A Cl_F center in rhombohedral FeF₃ (R-3c) (1 in 24) was studied in DFT (LDA) (remark: not the ground state), where its net spin moment of the cell equals 39.99 μB and its largest spin moment on one atom equals 4.330 μB.

AlNiReLu (F-43m) was studied in PET-OMat-S (machine-learned potential), where its bulk modulus equals 130 GPa.